Compound; Space group; Case; Theory; Density of states N(E) averaged over approximately EF ± 0.2 eV [states/eV per atom]
WSnS4; Pmmn; sheet, 3 layers; vdW-DF3-opt1; 0.333